First-principles data

[r2SCAN meta-GGA] Lu0.5Bi0.5VO4 (I41/amd), random alloy: volume per atom = 14 Å³/atom
[r²SCAN+rVV10 with HSE06 band edges] 1T-SnS₂, Sᵢ center, under the most favorable growth conditions for the defect (remark: further charges may be stable): formation energy with the Fermi level at midgap = 1.30 eV